| formula | system | functional | result |
|---|---|---|---|
| otherwise H-covered diamond(111) | reaction NH2* → NH* + H* (decomposition of an adsorbed fragment; the group's H moves to a surface C atom that is two bonds from its site) at two neighbouring top atoms (C-NH2 and bare C), cell area 0.88 nm² | r2SCAN+rVV10 | saddle-point distance R(H···C) of the bond formed in the reaction 1.41 Å; TS bond length of the scissile N-H bond 1.42 Å; lower bound on the imaginary frequency of the transition state 2098 cm-1 |
| hydroxylated monoclinic HfO$_2$ (001) with a bridging OH density of 7.6 nm⁻² | reaction O-H* + O-InMe2* → (O)2InMe* + CH4 (later ligand exchange; following O-H* + InMe3 → O-InMe2* + CH4; the grafted In is bonded to two O of the surface), cell area 1.06 nm² | r2SCAN+rVV10 | saddle-point distance R(H···C) of the bond formed in the reaction 1.37 Å; TS bond length of the scissile O-H bond 1.28 Å; TS bond length of the scissile In-C bond 2.40 Å; lower bound on the imaginary frequency of the transition state 1299 cm-1 |
| otherwise hydrogen-terminated 4H-SiC(000$\bar{1}$) surface with steps one bilayer high | reaction H(g) + CH3* → CH4(g) (abstraction by a radical) at a surface Si atom at a step's edge, H on an adjacent Si, 2.62 nm² surface cell | r2SCAN+rVV10 | R(H-C) in the transition-state geometry, new bond 1.51 Å; TS bond length of the Si–C bond that is cleaved 2.18 Å; lower bound on the imaginary frequency of the transition state 1192 cm-1 |